## HgZnSeS [Cc], +2.4% uniaxial strain along [010], other dimensions held
r2SCAN results
theoretical lowest direct bandgap: 0.577 eV

## Ti4AlBi [C2/m, no. 12]
revTPSS results
electronic DOS in a window of about ±0.4 eV centered on the Fermi energy: 0.896 states/eV per atom

## Ir6Cu3Mg2Zn [Cmm2, no. 35]
PBEsol results
remark: doubtful: it relaxed to a cell whose proportions differ from the given one's by over 8%
longitudinal acoustic velocity (polycrystalline average): 4.626 km/s
polycrystalline shear wave velocity: 2.576 km/s
elastic Debye temperature θD: 355.4 K

## BaZn2O3 [Immm, no. 71]
r2SCAN results
direction-averaged optical dielectric constant: 4.367
static refractive index n(0) averaged over directions: 2.090